compound, symmetry, method, result
Zr4Pd3PtSnGeSi2, Cm, DFT (PBEsol), formation energy -0.87 eV per atom
Pb6SeS2Br6, C2/m, rev-vdW-DF2, mean electron effective mass 0.28 electron masses